DFT results

## a regular Si-Si bond with added H near the interface of SiO2 on Si(001), 0.2 Å into the amorphous SiO2 from interface 2
HISS results
remark: one site in one model; the passivant doesn't stay bonded at the defect; the defect moves or rebonds away from this site; not checked against measurements
binding energy (positive if bound) relative to a free H atom (charge 0 before and after): 1.21 eV
binding energy (positive if bound) relative to a free H atom (Fermi level at the VBM of Si): 2.14 eV
binding energy (positive if bound) relative to a free H atom (Fermi level at mid-gap of Si): 1.43 eV

## θ-Al₂O₃, Al monovacancy, charge -2, spin 1/2, on the Al site with 4 O at a mean 1.77 Å, about Cs symmetry, nucleus: Al with 4 O at 1.75 to 1.80 Å, 3.13 Å from the atom with the most spin, mean of 2 alike
PBEsol on HSE06 geometries results
remark: the isotropic part lacks core polarization
isotropic ²⁷Al hyperfine coupling a: -1.45 MHz
axial ²⁷Al hyperfine coupling b (A∥ = a + 2b): 0.49 MHz

## rearranged form of α-cristobalite SiO2(101) with NH2, after replacing 2.5 NH2 per nm² by Cl, periodic surface cell, 1.63 nm² in area
RPBE//r2SCAN+rVV10 results
remark: the surface is metastable, as it has a lower form
shift of the vacuum level from the unmodified surface (against the potential deep in the slab): 1.22 eV

## monoclinic ordered In₀.₁₂₅Al₀.₈₇₅N (space group Cm), substitutional Mg impurity at the In site, atomically ordered alloy
DD-RSH-CAM results
remark: this method missed its lab check
transition level above valence band (0/-1): 1.25 eV
transition level below conduction band (0/-1): 3.98 eV

## HfO2/SiO2 on Si(001), Si dangling bond (backed by three Si) (charge -1; 0.2 Å into the Si from the Si/SiO2 interface at the channel's upper face; nearest its centre are Si at 0.0 Å, Si at 2.4 Å and Si at 2.4 Å) in a stack
PBEsol on HSE06 geometries results
remark: atoms' shifts narrowly missed their lab check; one small model of the interface
initial-state O 1s binding-energy shift caused by the defect (one atom 4.4 Å from the defect's centre): -0.21 eV

## elementary step Ta(C₂H₅)Cl₄(ads) + H(ads) → TaCl₄(ads) + C₂H₆(ads) on the Al-terminated (110) surface of Al₃Ta
harmonic transition-state theory on rev-vdW-DF2 results
remark: this method missed its lab check on barriers; a lower minimum lies just before the saddle
log10 of the forward rate constant in s⁻¹ (200 °C, per site at unit coverages): 9.8
log10 of the forward rate constant in s⁻¹ (300 °C, per site at unit coverages): 10.3
log10 of the forward rate constant in s⁻¹ (400 °C, per site at unit coverages): 10.7

## (100) surface of LiF, reaction Li* + F* + SiBr4(g) → LiBr* + SiFBr3(g) at a top Li atom (originally bonded to 5 F), periodic surface cell, 1.18 nm² in area
ωB97M-V//r2SCAN+rVV10 results
remark: not checked against measurements
reaction energy of the ligand's uptake: -0.26 eV

## I substituting for one Si atom at a depth of 0.4 Å in Sc-terminated ScSi(010), axes c < a < b, I relaxes off the site
r2SCAN+rVV10 on rescaled rev-vdW-DF2 geometries results
remark: the same calculation in rev-vdW-DF2 missed its lab check on pure metals; run without spin, though it may be magnetic
substitution energy (I taken from gaseous HI minus ½ H2, Si returned to solid Si): -1.66 eV
segregation energy (from the like site 5.4 Å deep, negative if this site is favored): -3.87 eV

## Ga adatom (single atom) on defect-free freestanding graphene
RPBE on r2SCAN+rVV10 geometries results
remark: not checked against measurements
barrier to pass through the sheet from where it lands: 9.40 eV

## Ca-substituted perovskite SrTiO₃ (4 Ca on Sr sites per 8 formula units), one quasi-random cell, (001) film clamped to the lattice of SrVO3, space group Pm, pseudocubic axes a ≤ b
DFT (PBEsol) results
remark: not checked against measurements; the perovskite cell's tilts and polarity may come from its cation order; for one orientation of the dopants; the cell is polar, so this may be a frozen ferroelectric's response; omits the quantum motion that keeps real SrTiO3 non-polar; includes local shifts around the defects
ionic polarization from formal charges: 20.8 μC/cm²

## InGaZnO₄ (amorphous), O atom (bonded to 1 In and 2 Ga; 3.21 Å from the defect) at interstitial H (charge -1; as a hydroxyl; nearest metals Zn at 2.2 Å, Zn at 2.4 Å, In at 2.8 Å, Ga at 2.9 Å and Zn at 3.1 Å)
HSE06 on r2SCAN geometries results
remark: such values missed their lab check; a learned potential made the glass; metals trap two of the electrons, and in HSE06 such forms are almost never as stable as charge +1; includes a lasting rearrangement of the glass
quadrupole coupling C_Q of ¹⁷O: 6.31 MHz

## monoclinic ordered Hf₀.₅Zr₀.₅O₂ (space group Pc), complex of H in an interstitial position and a substitutional F impurity at the O site, polar orthorhombic phase, Hf and Zr in alternate (001) planes, charge -1, spin 1/2, on the O site with 1 Hf and 2 Zr at a mean 2.11 Å, about C1 symmetry, nucleus: Zr with 6 O at 2.12 to 2.48 Å, 1 F at 2.15 Å and 1 H at 2.16 Å, with the most spin
DD-PBE0 on HSE06 geometries results
remark: hardly checked against measurements for such a metal; this charge is never the stable one; much of the isotropic part may be the PAW potential's error; the isotropic part is numerically unsure by about 3 MHz; the orbital term is left out, and may be large; the isotropic part lacks core polarization
isotropic ⁹¹Zr hyperfine coupling a: 29.2 MHz

## aqueous equilibrium [Sc(H2O)7]³⁺ + NH3 ⇌ [Sc(NH3)(H2O)7]³⁺
ωB97M-V/C-PCM//B3LYP-D4 with no outer waters results
remark: the same calculation in ωB97M-V/SMD missed its lab check
log10 of the binding constant at 25 °C: 5.8

## gaseous Zr(SiH3)Cl3, name: trichloro(silyl)zirconium
ωB97X-D3(BJ) results
Hirshfeld charge on the Zr atom: 0.56 e
Hirshfeld charge on the silyl ligand: -0.10 e
Hirshfeld charge on each Cl atom: -0.16 e

## cubic AlLi (space group Fd-3m), C in an interstitial position
DFT (r2SCAN) results
relaxation volume (256-site supercell): 10.8 Å³
distance from the defect atom to the nearest Al atom: 1.92 Å

## OH-terminated amorphous TiO₂ (4.1 OH nm⁻²), reaction C2H5O* + H2O → EtOH + OH* at a full inhibitor layer of ethanol (bound by EtOH + OH* → C2H5O* + H2O; 4.1 per nm²), 1.46 nm² surface unit cell, gas-phase pressure of 10 Pa
transition-state theory on r2SCAN+rVV10 results
remark: this method missed its lab check on layers' densities and losses; one patch of a glass that a learned potential made; the loss may only thin the layer
log10 of the net rate per site in s⁻¹, ignoring competing reactions (150 °C): 1.3
log10 of the net rate per site in s⁻¹, ignoring competing reactions (250 °C): 1.4
log10 of the net rate per site in s⁻¹, ignoring competing reactions (350 °C): 1.3
log10 of the net rate per site in s⁻¹, ignoring competing reactions (450 °C): 1.2

## *C₂H₄ → *CH₂CH + *H over Ru(10-11)
r2SCAN+rVV10//rev-vdW-DF2 results
remark: not checked against measurements
reaction energy (each species adsorbed separately): -0.34 eV

## Pd_4/Gr, most stable horizontal arrangement
r2SCAN+rVV10 results
shortest Pd-Pd distance within the cluster: 2.71 Å
shortest distance to a surface C atom: 2.15 Å
net Bader charge on the cluster: 0.44 e
net Hirshfeld spin moment on the cluster: 0.0 μB
adhesion energy against the free cluster frozen in this shape (positive if bound): 2.42 eV

## aqueous half-reaction [MoF5(OH)]⁻ + e⁻ ⇌ [MoF5(OH)]²⁻
ωB97M-V/C-PCM//B3LYP-D4 with no outer waters and a literature proton hydration energy results
remark: the same calculation in ωB97M-V/SMD missed its lab check
standard reduction potential vs SHE: 0.32 V

## a-Si₃N₄ with 4.3 NH₂/nm² and 4.3 NH/nm², reaction Mo(CO)6 → Mo(CO)5* + CO at a full inhibitor layer of butyltrihydroxysilane (bound by Si(nBu)(OH)3 + NH2* → SiC4H11O3* + NH3; 3.4 per nm²), 1.16 nm² of surface per supercell
HSE06-D3(BJ)//r2SCAN+rVV10 results
remark: not checked against measurements; from a constrained structure, not a true saddle; its edge-sharing tetrahedra may be unusually reactive; one patch of a glass that a learned potential made; the slab has a lower form
transition-state energy (relative to the separated reactants): 3.94 eV
activation barrier (from the adsorbed state): 4.48 eV
shift of the transition-state energy by the inhibitor (inhibited less uninhibited surface, each at its best site): 3.46 eV

## amorphous In-Ga-Zn oxide (In:Ga:Zn = 1:1:4), O atom (neighbours Ga at 1.86 Å (which has 4 O), Ga at 1.91 Å (4 O), Zn at 2.06 Å (4 O)), defect-free, quenched sample 3
r2SCAN ΔSCF results
remark: not checked against measurements; a learned potential made the glass
core-level O 1s binding-energy shift (relative to its element's mean in the defect-free film): 0.23 eV

## clean copper (100) surface, reaction MoF6 → MoF5* + F*, 1.01 nm² of surface per supercell
rev-vdW-DF2//r2SCAN+rVV10 results
remark: not checked against measurements
reaction energy (from the separated reactants to the adsorbed products): -0.35 eV

## amorphous phase of In-Ga-Zn-O with 4:1:1 cation stoichiometry, In atom (bonded to 5 O at 2.04 to 2.47 Å), pristine structure from quench run 2
HSE06 on r2SCAN geometries results
remark: such values missed their lab check, which had only other elements; a learned potential made the glass
quadrupole coupling C_Q of ¹¹⁵In: 279 MHz

## c-In₂O₃, In monovacancy, 6-coordinate In site, mean In–O bond length 2.19 Å, spin-only moments 0 μB (charge -1) and 1 μB (charge -2), charge -1 in a higher-lying local minimum
HISS results
remark: one charge is never the lowest (negative U); a lower electronic state was found; such values missed their lab check
relaxation energy (charge -1, from the geometry of charge -2): 3.55 eV